Simulation summary

[DFT-PBEsol] RbBiCl3F [Cm]: calculated lowest direct bandgap = 3.341 eV
[DFT-HSE06] NaZnSeH [R-3m], +1.5% biaxial strain in the (11-20) plane, other dimensions held: calculated lowest direct bandgap = 3.210 eV